{"compound": "amorphous GaZnO_x (Ga/Zn = 5/1)", "system": "O atom (bonded to 3 Ga at 1.81 to 1.88 Å) (the lower in coupling of 2 such), quenched sample no. 5, free of defects", "method": "r²SCAN", "remark": "such values missed their lab check; a learned potential made the glass", "C_Q (e²qQ/h) of ¹⁷O [MHz]": 4.80, "quadrupolar asymmetry": 0.57}
{"compound": "amorphous In-Ga-Zn oxide (In:Ga:Zn = 2:1:1)", "system": "O atom (bonded to 2 In, 1 Ga and 1 Zn; 3.29 Å from the defect) at an O vacancy (charge 0; the missing O was bonded to 2 In, 1 Ga and 1 Zn; nearest metals Ga at 2.2 Å, Zn at 2.2 Å, In at 2.3 Å, In at 2.6 Å and In at 3.0 Å)", "method": "HSE06 on r2SCAN geometries", "remark": "such values missed their lab check; a learned potential made the glass; includes a lasting rearrangement of the glass", "C_Q (e²qQ/h) of ¹⁷O [MHz]": -2.29}
{"compound": "amorphous indium gallium zinc oxide with an atomic ratio of In:Ga:Zn = 1:3:2", "system": "O atom (bonded to 2 Ga and 1 Zn; 3.28 Å from the defect) at an O vacancy with one H 2.6 Å away (charge -1; as H on metal; the missing O was bonded to 1 Ga and 3 Zn; the metals nearest to the vacant site are Ga at 1.5 Å, Zn at 1.7 Å, Zn at 1.8 Å, Zn at 3.0 Å and Ga at 3.3 Å)", "method": "LAK on r2SCAN geometries", "remark": "such values missed their lab check; a learned potential made the glass; metals trap two of the electrons, and in HSE06 such forms are almost never as stable as charge +1", "C_Q (e²qQ/h) of ¹⁷O [MHz]": 5.51}
{"compound": "amorphous In-Zn oxide (In:Zn = 1:1)", "system": "O atom (bonded to 2 In and 2 Zn; 2.50 Å from the defect) at interstitial H (charge -1; as H on metal; nearest metals Zn at 1.6 Å, Zn at 1.6 Å, In at 2.9 Å, In at 2.9 Å and In at 3.2 Å)", "method": "r²SCAN", "remark": "such values missed their lab check; a learned potential made the glass; usually not the lowest form at this charge; includes a lasting rearrangement of the glass", "C_Q (e²qQ/h) of ¹⁷O [MHz]": 4.25, "quadrupolar asymmetry": 0.74}
{"compound": "amorphous indium gallium zinc oxide with an atomic ratio of In:Ga:Zn = 5:1:3", "system": "O atom (bonded to 3 In and 1 Ga at 1.99 to 2.30 Å), quenched sample no. 6, free of defects", "method": "r²SCAN", "remark": "such values missed their lab check; a learned potential made the glass", "C_Q (e²qQ/h) of ¹⁷O [MHz]": -1.14, "quadrupolar asymmetry": 0.52}
{"compound": "amorphous indium gallium zinc oxide with an atomic ratio of In:Ga:Zn = 1:1:2", "system": "O atom (bonded to 2 In and 1 Ga; 2.57 Å from the defect) at an O vacancy holding one H (charge -1; as H on metal; the missing O was bonded to 1 In, 1 Ga and 2 Zn; nearest metals In at 1.7 Å, Zn at 2.1 Å, Zn at 2.2 Å, Ga at 2.6 Å and Ga at 3.5 Å)", "method": "LAK on r2SCAN geometries", "remark": "such values missed their lab check; a learned potential made the glass; metals trap two of the electrons, and in HSE06 such forms are almost never as stable as charge +1", "C_Q (e²qQ/h) of ¹⁷O [MHz]": -4.86}
{"compound": "amorphous indium gallium zinc oxide with an atomic ratio of In:Ga:Zn = 2:1:2", "system": "O atom (bonded to 1 Ga and 3 Zn; 3.54 Å from the defect) at interstitial H (charge -1; as a hydroxyl; nearest metals Zn at 2.4 Å, In at 2.5 Å, Zn at 2.6 Å, Zn at 3.0 Å and In at 3.0 Å)", "method": "r²SCAN", "remark": "such values missed their lab check; a learned potential made the glass; it may ionize in a larger cell; metals trap two of the electrons, and in HSE06 such forms are almost never as stable as charge +1; includes a lasting rearrangement of the glass; the sign means little, as η is near 1", "C_Q (e²qQ/h) of ¹⁷O [MHz]": 3.17, "quadrupolar asymmetry": 0.93}
{"compound": "amorphous indium gallium zinc oxide with an atomic ratio of In:Ga:Zn = 2:3:1", "system": "O atom (bonded to 1 In, 1 Ga and 2 Zn at 1.91 to 2.19 Å), quenched sample no. 6, free of defects", "method": "HSE06 on r2SCAN geometries", "remark": "such values missed their lab check; a learned potential made the glass", "C_Q (e²qQ/h) of ¹⁷O [MHz]": 2.40}
{"compound": "amorphous indium gallium zinc oxide with an atomic ratio of In:Ga:Zn = 3:2:1", "system": "O atom (bonded to 2 Ga and 1 Zn; 2.23 Å from the defect) at interstitial H (charge +1; as a hydroxyl; nearest metals Ga at 2.4 Å, Zn at 2.7 Å, In at 2.7 Å, Ga at 2.8 Å and In at 3.2 Å)", "method": "r²SCAN", "remark": "such values missed their lab check; a learned potential made the glass", "C_Q (e²qQ/h) of ¹⁷O [MHz]": 5.93, "quadrupolar asymmetry": 0.18}
{"compound": "amorphous InGaO_x (In/Ga = 3/1)", "system": "O atom (bonded to 3 In and 1 Ga at 2.05 to 2.24 Å), quenched sample no. 5, free of defects", "method": "r²SCAN", "remark": "such values missed their lab check; a learned potential made the glass", "C_Q (e²qQ/h) of ¹⁷O [MHz]": 1.50, "quadrupolar asymmetry": 0.68}
{"compound": "a-InGaZnO4 at a low density of 5.53 g/cm³", "system": "O atom (bonded to 1 In, 1 Ga and 2 Zn; 3.18 Å from the defect) at interstitial H (charge -1; as H on metal; nearest metals Ga at 1.5 Å, Ga at 2.7 Å, Ga at 2.8 Å, Ga at 3.2 Å and Zn at 3.3 Å)", "method": "r²SCAN", "remark": "such values missed their lab check; a learned potential made the glass; usually not the lowest form at this charge; includes a lasting rearrangement of the glass", "C_Q (e²qQ/h) of ¹⁷O [MHz]": -2.65, "quadrupolar asymmetry": 0.70}
{"compound": "amorphous InGaO_x (In/Ga = 2/1)", "system": "O atom (bonded to 4 In; 2.93 Å from the defect) at interstitial H (charge +1; as a hydroxyl; nearest metals In at 2.6 Å, Ga at 2.6 Å, In at 2.7 Å, In at 2.8 Å and In at 3.5 Å)", "method": "HSE06 on r2SCAN geometries", "remark": "such values missed their lab check; a learned potential made the glass", "C_Q (e²qQ/h) of ¹⁷O [MHz]": -2.08}
{"compound": "amorphous In-Ga-Zn oxide (In:Ga:Zn = 1:4:1)", "system": "O atom (bonded to 3 Ga; 3.69 Å from the defect) at an O vacancy holding one H (charge +1; as H on metal; the missing O was bonded to 2 Ga and 1 Zn; nearest metals Ga at 1.7 Å, Ga at 2.2 Å, Zn at 2.7 Å, Ga at 2.9 Å and Ga at 3.5 Å)", "method": "HSE06 on r2SCAN geometries", "remark": "such values missed their lab check; a learned potential made the glass", "C_Q (e²qQ/h) of ¹⁷O [MHz]": 5.75}
{"compound": "amorphous InGaO_x (In/Ga = 1/5)", "system": "O atom (bonded to 3 Ga; 2.65 Å from the defect) at an O vacancy (charge 0; the missing O was bonded to 1 In and 2 Ga; nearest metals Ga at 1.6 Å, Ga at 2.1 Å, In at 2.2 Å, Ga at 3.0 Å and Ga at 3.3 Å)", "method": "LAK on r2SCAN geometries", "remark": "such values missed their lab check; a learned potential made the glass", "C_Q (e²qQ/h) of ¹⁷O [MHz]": 5.40}
{"compound": "amorphous GaZnO_x (Ga/Zn = 1/2)", "system": "O atom (bonded to 1 Ga and 2 Zn; 3.51 Å from the defect) at an O vacancy holding two H (charge +2; as one H on metal and a hydroxyl; the missing O was bonded to 1 Ga and 3 Zn; nearest metals Zn at 1.7 Å, Zn at 2.0 Å, Zn at 2.9 Å, Ga at 3.0 Å and Zn at 3.1 Å)", "method": "r²SCAN", "remark": "such values missed their lab check; a learned potential made the glass; includes a lasting rearrangement of the glass", "C_Q (e²qQ/h) of ¹⁷O [MHz]": 5.53, "quadrupolar asymmetry": 0.45}
{"compound": "amorphous GaZnO_x (Ga/Zn = 2/1)", "system": "O atom (bonded to 3 Ga; 2.42 Å from the defect) at an O vacancy (charge 0; the missing O was bonded to 3 Ga; nearest metals Ga at 1.4 Å, Ga at 1.9 Å, Ga at 2.7 Å, Zn at 3.2 Å and Ga at 3.5 Å)", "method": "HSE06 on r2SCAN geometries", "remark": "such values missed their lab check; a learned potential made the glass", "C_Q (e²qQ/h) of ¹⁷O [MHz]": 5.26}